Simulation summary

[PBEsol] Al1 Pd2 Sc1 Sr1 [I4̄m2, #119]: DOS near EF (about ±0.2 eV) = 0.674 states/eV per atom, polycrystalline shear modulus in the Voigt-Reuss-Hill approximation = 22.08 GPa, aggregate Young's modulus Y (VRH) = 60.50 GPa, elastic stiffness c11 = 96.21 GPa, elastic stiffness c12 = 70.92 GPa, elastic stiffness c13 = 62.69 GPa
[MS0] Ag6Al [R-3]: DOS near EF (about ±0.2 eV) = 0.302 states/eV per atom
[BEEF-vdW] Ge2 Nb1 Ti2 [P4/mbm, #127]: DOS near EF (about ±0.2 eV) = 0.520 states/eV per atom
[rev-vdW-DF2] Pt3 Ti2(010) surface [Cmcm, #63], 4.7 Å film: DOS near EF (about ±0.2 eV) = 0.871 states/eV per atom
[HSE06] Ba1 Ge1 P1 Rh2(100) surface [I4mm, #107], 6.0 Å film: DOS near EF (about ±0.2 eV) = 0.354 states/eV per atom
[AM05] Ge4 Pd1 Pt2 [R3̄m, #166]: DOS near EF (about ±0.2 eV) = 0.341 states/eV per atom
[optPBE-vdW] Al1 N1 Zr2(112̄0) surface [R3̄m, #166], 6.4 Å film: DOS near EF (about ±0.2 eV) = 0.631 states/eV per atom
[r2SCAN+SOC] Ca1 Mg1 Y2(110) surface [P4/mmm, #123], 10.6 Å film: DOS near EF (about ±0.2 eV) = 1.229 states/eV per atom